Computed values

- Bi2CaO6 [P-31m, #162], +1% (0001) biaxial strain, out-of-plane dimension fixed: r2SCAN energy relative to the unstrained cell 2.727 meV/atom, mean in-plane stress, positive in tension 2.902 GPa
- FeReB2 [Amm2, #38]: r2SCAN magnetic moment 0.56 μB/atom
- VSrO2 [R-3m, #166]: LAK (remark: not the ground state) magnetic moment 0.75 μB/atom
- ZrCu2 [Cmcm]: HSE06 lowest optical phonon at the zone centre (negative if imaginary) 66.85 cm⁻¹
- Zn2NiCo [P4/mmm, #123]: SOGGA density of states within about 0.2 eV of the Fermi level 0.655 states/eV per atom, mean Fermi velocity 2.732 10⁵ m/s
- AgNO3 (silver nitrate) [R-3c, #167]: vdW-DF2 density of states within about 0.2 eV of the Fermi level 1.068 states/eV per atom
- Lu3FeSb [P4/mmm], on the lattice of La3FeSb: OFR2 density of states within about 0.2 eV of the Fermi level 1.076 states/eV per atom
- AlIn3P4 [I-42m, #121], (100) plane strained biaxially by -0.8%: r2SCAN energy relative to the unstrained cell 1.020 meV/atom, mean in-plane stress, positive in tension -0.849 GPa
- GaRhPdTi [I-4m2, #119]: AM05 density of states within about 0.2 eV of the Fermi level 0.514 states/eV per atom, mean Fermi velocity 2.225 10⁵ m/s
- In5N2PAs2 [R3m, #160]: r2SCAN lattice constant a 3.960 Å, lattice constant c 49.35 Å, density 5.819 g/cm³, mean distance to the nearest neighbour 2.366 Å
- CaO2 (calcium peroxide) [Pna21, #33]: HSE06 calculated band gap 5.81 eV
- Cd6Be2Se5Te3 [P3m1]: PET-OMat-S+D3(BJ) (machine-learned potential) bulk modulus 48 GPa